{"compound": "threefold-coordinated F in 4 nm HfO₂ on 1.205 nm SiO₂ with a +0.4 V dipole", "method": "DFT-HSE06", "binding energy [eV]": 0.000}
{"compound": "RaIr₂", "space_group": "Fd3̄m, no. 227", "method": "DFT-PBE", "formation enthalpy [eV per atom]": 0.2}
{"compound": "7 µm of 3C-AlGaN2, doped to 1e16 cm⁻³", "method": "PBE bands corrected to HSE06 with PBE electron-phonon scattering, in energy-diffusion and device equations", "BV [V]": 1610}
{"compound": "TlI", "space_group": "Fm-3m", "method": "r2SCAN+rVV10", "formation enthalpy [eV per atom]": -0.7, "observed": "TlI (Cmcm): formation enthalpy = -124.3 kJ/mol (298 K)"}
{"compound": "RbLaPt₄", "space_group": "R3̄m, no. 166", "method": "r2SCAN+rVV10", "formation enthalpy [eV per atom]": -0.7}
{"compound": "LaPt3S4", "space_group": "C2/m", "method": "r2SCAN+rVV10", "formation enthalpy [eV per atom]": -0.8}
{"compound": "La4NiN", "space_group": "Cmcm", "method": "DFT-r2SCAN", "volumetric mass density [g cm⁻³]": 6.61, "atomisation energy per atom [eV per atom]": 4.76}
{"compound": "Rb₂SiS₃", "space_group": "C2/m, no. 12", "method": "DFT-HSE06", "calculated band-gap energy [eV]": 3.9}